First-principles data

## RuNiAl₂ (P4/mmm, #123), +1.6% uniaxial strain along [001]
RPBE results
density of states N(E) averaged over approximately EF ± 0.2 eV: 0.368 states/eV per atom
Fermi velocity averaged over the Fermi surface: 5.099 10⁵ m/s
strain energy per atom: 2.508 meV/atom
uniaxial normal stress (compression negative): 3.611 GPa

## BaAg₂As₂ (I4/mmm, #139)
PBEsol+SOC results
density of states N(E) averaged over approximately EF ± 0.2 eV: 0.414 states/eV per atom

## C15 CaAl2 (Fd-3m)
WC results
density of states N(E) averaged over approximately EF ± 0.2 eV: 0.467 states/eV per atom

## hcp Pt (P63/mmc), +3% biaxial strain in the (0001) plane
DFT-PBEsol results
density of states N(E) averaged over approximately EF ± 0.2 eV: 2.256 states/eV per atom
Fermi velocity averaged over the Fermi surface: 3.019 10⁵ m/s
strain energy per atom: 32.03 meV/atom
mean in-plane stress σ∥ (positive = tensile): 9.045 GPa

## Ta₂NbCN₂ (Amm2, #38)
AM05 results
density of states N(E) averaged over approximately EF ± 0.2 eV: 0.238 states/eV per atom

## Ge, 2D form
WC results
density of states N(E) averaged over approximately EF ± 0.2 eV: 0.117 states/eV per atom

## hexagonal close-packed Ni
DFT-PBEsol results
remark: doubtful
density of states N(E) averaged over approximately EF ± 0.2 eV: 1.980 states/eV per atom
Fermi velocity averaged over the Fermi surface: 2.152 10⁵ m/s

## TaNbC₂ (P3m1, #156), on the lattice of TaNbN2
DFT-PBE results
density of states N(E) averaged over approximately EF ± 0.2 eV: 0.676 states/eV per atom

## Hg2BiBr (R-3m)
DFT (LDA) results
density of states N(E) averaged over approximately EF ± 0.2 eV: 0.489 states/eV per atom
Fermi velocity averaged over the Fermi surface: 5.607 10⁵ m/s

## Rh (Fm3̄m, #225)
DFT-PBEsol results
density of states N(E) averaged over approximately EF ± 0.2 eV: 1.264 states/eV per atom
Fermi velocity averaged over the Fermi surface: 6.233 10⁵ m/s
G_VRH: 175.0 GPa
Hill Young's modulus EH: 438.5 GPa
C11: 470.2 GPa
C12: 208.9 GPa
measured: shear modulus 153 GPa, Young's modulus 386 GPa (fcc), C11 413 GPa (fcc, 300 K), C12 194 GPa (single crystal)

## Sc₂CoSiAs₄ (P6̄m2, #187)
DFT-PBEsol results
density of states N(E) averaged over approximately EF ± 0.2 eV: 0.942 states/eV per atom
spin polarisation near the Fermi level: -30.89 %
largest on-site spin moment: 1.457 μ_B

## VPdSi (P6̄2m, #189)
vdW-DF-C09 results
remark: not the ground state
density of states N(E) averaged over approximately EF ± 0.2 eV: 0.836 states/eV per atom
spin polarisation near the Fermi level: 26.76 %
largest on-site spin moment: 1.088 μ_B